Calculations on orthorhombic Co2FeNi [Pmm2] with MEAM (force field) yield an energy of mixing from CoNi and CoFe in the P-6m2 structure of -14.71 meV/atom.